Simulation summary

trigonal HfGeSi2O8 (space group P3m1, no. 156); GGA-PBE; hole mass (harmonic mean over directions) 1.742 m_e